DFT results

formula & system & functional & remark & result \\
\hline
bare W(110) & etch step SF6(g) → 3 F (each on 1 W) + SF3 (near the surface, with no covalent bond to it), where the SF3 is held as a cation (SF6 breaking its S-F bond), 1.13 nm² cell & transition-state theory on RPBE//r²SCAN+rVV10 & not checked against measurements & log10 of the rate of crossing the barrier in s⁻¹ (from the gas at 1 Torr, per free site, 250 °C) -1.4; log10 of the rate of crossing the barrier in s⁻¹ (from the gas at 1 Torr, per free site, 600 °C) 0.8 \\
a-InGaZnO (In:Ga:Zn = 1:2:1) & Ga atom (with a share of the trapped electrons; neighbours O at 1.85, 1.92 and 1.97 Å; nearest metal Zn at 2.44 Å; 1.44 Å from the defect) at an O vacancy holding one H (charge -1; as H on metal; the missing O was bonded to 3 Ga; nearest metals Ga at 1.4 Å, Zn at 2.0 Å, Ga at 2.3 Å, Zn at 3.0 Å and Ga at 3.2 Å) & LAK on r²SCAN geometries & such values missed their lab check; a learned potential made the glass; metals trap two of the electrons, and in HSE06 such forms are almost never as stable as charge +1 & quadrupole coupling C_Q of ⁷¹Ga -31.2 MHz; field-gradient asymmetry η 0.29 \\
In-Ga-O in the amorphous phase (In:Ga at. ratio 3:1) & In atom (with a share of the trapped electrons; neighbours O at 2.11, 2.12, 2.17 and 2.19 Å; nearest metal Ga at 2.91 Å; 2.16 Å from the defect) at an O vacancy (charge 0; the missing O was bonded to 2 In and 1 Ga; nearest metals Ga at 1.6 Å, In at 2.2 Å, In at 2.6 Å, Ga at 3.0 Å and In at 3.6 Å) & HSE06 ΔSCF on r²SCAN geometries & not checked against measurements; a learned potential made the glass & core-level In 3d binding-energy shift (relative to its element's mean in the defect-free film) -0.42 eV \\
clean Mo(110) & reaction GaMe3 → C3H8Ga* + H* (by C-H scission; GaMe3 = trimethylgallium), 1.12 nm² cell & r²SCAN+rVV10 & this method missed its lab check on barriers; a lower, reacted state exists & activation barrier (from the adsorbed state) 0.49 eV \\
a-InGaZnO$_{4}$ & In atom (neighbours O at 2.10, 2.11, 2.17 and 2.41 Å; nearest metal Zn at 2.98 Å; 2.06 Å from the defect) with the most spin in its sphere at an O vacancy (charge +1; the missing O was bonded to 2 In and 1 Ga; nearest metals In at 2.1 Å, In at 2.2 Å, Ga at 3.0 Å, In at 3.2 Å and Ga at 3.5 Å) & LAK on r²SCAN geometries & a learned potential made the glass; it may ionize in a larger cell; this form is never the stable one in HSE06 & net s spin on the atom (in its PAW sphere) 0.156 electrons; net p spin on the atom (in its PAW sphere) 0.081 electrons; net d spin on the atom (in its PAW sphere) -0.006 electrons \\
amorphous HfO$_{2}$ surface bearing 6.7 OH groups per nm² & reaction O-H* + Hf(NMe2)4 → O-Hf(NMe2)3* + HNMe2 (Hf(NMe2)4 = tetrakis(dimethylamido)hafnium) at a full inhibitor layer of 1,3-dimethylimidazol-2-ylidene (bound by IMe + H* → C5H9N2*; 0.8 per nm²), 1.19 nm² cell & rev-vdW-DF2//r²SCAN+rVV10 & not checked against measurements; one patch of a glass that a learned potential made & transition-state energy (relative to the separated reactants) -1.60 eV; shift of the transition-state energy by the inhibitor (inhibited less uninhibited surface, each at its best site) 0.07 eV; reaction energy (from the separated reactants to the adsorbed products) -2.88 eV; reaction energy (from the separated reactants to the separated products) -1.90 eV \\
TiN(100) (clean surface) & reaction Mo(MeCp)(CO)2(NO) → O* + C8H7MoNO2* (Mo(MeCp)(CO)2(NO) = dicarbonyl(methylcyclopentadienyl)(nitrosyl)molybdenum) at a full inhibitor layer of butanethiol (bound by BuSH → C4H9S* + ½ H2; 5.6 per nm²), less one molecule per cell,, 1.78 nm² cell, gas at 10 Pa & transition-state theory on rev-vdW-DF2//r²SCAN+rVV10 & not checked against measurements; an unconfirmed saddle; the reference layer relaxed to a lower form; with estimated vibrations & Arrhenius activation energy of the reaction from the adsorbed state (250 °C) 2.20 eV; log10 of the rate constant of the reaction from the adsorbed state in s⁻¹ (250 °C) -10.7; log10 of the reverse rate constant in s⁻¹ (250 °C) 1.1; log10 of the forward rate per site in s⁻¹, ignoring the reverse reaction (250 °C) -20.9 \\
pristine AlN (10$\bar{1}$0) facet & C atom (in C2H5O; bonded to 3 H and C) of reacted EtOH (split into C2H5O (on Al) and H (on N)), coverage 1.08 per nm² & r²SCAN+rVV10 & other products may be lower & shortest bond length C-H 1.09 Å; longest bond length C-H 1.11 Å; bond length C-C 1.53 Å; height above the adsorbate-free surface's top heavy atom 2.4 Å \\